DFT results

Crystal	Symmetry	System	Method	Energy barrier for interstitial hydrogen migration in three dimensions from a machine-learned interatomic potential [eV]
cubic strontium manganite	-	ion: H, by: interstitial, directions: 3	a learned potential (on structures that it relaxed and DFT didn't)	0.39
MoO(PO4)	P4/n	ion: H, by: interstitial, directions: 3	a learned potential (on structures that it relaxed and DFT didn't)	0.24
LiGaO2	I-42d	ion: H, by: interstitial, directions: 3	a learned potential (on structures that it relaxed and DFT didn't)	0.46
calcite-type GaBO3	R-3c	ion: H, by: interstitial, directions: 3	a learned potential (on structures that it relaxed and DFT didn't)	1.030